Task: estimate the HSE06 on r2SCAN+rVV10 geometries result for an unsupported (010) nanosheet comprising 6 cationic layers of orthorhombic Pca21-ZrO2 (c as the polar axis, 1 surface oxygen exchanged one-for-one for NH on each side per 27 Å² cell) (remark: not checked against measurements).
Answer: γ_surf (mean of both faces, relative to the crystal and free NH3 and H2O at 0 K) 2.5 J m⁻², energy with respect to the bulk monoclinic (P21/c) phase and isolated NH3 and H2O molecules at 0 K 746.6 meV per cation, E_rel of the parent crystal (reference: bulk monoclinic P21/c) 62.7 meV per cation and surface functionalization energy per O replaced by NH (from the bare film, reactant NH3, byproduct H2O, negative if downhill) 1.183 eV

Task: estimate the LDA on r2SCAN+rVV10 geometries result for a free-standing (-101) slab of monoclinic (P21/c) HfO2 with 8 cation layers (each surface carrying 4 added H2O per 35 Å²) (remark: the same calculation in r2SCAN+rVV10 missed its lab check).
Answer: γ_surf (mean of both faces, relative to the crystal and free H2O at 0 K) -1.1 J m⁻² and E_ads per H2O on the clean slab (negative if exothermic) -1.540 eV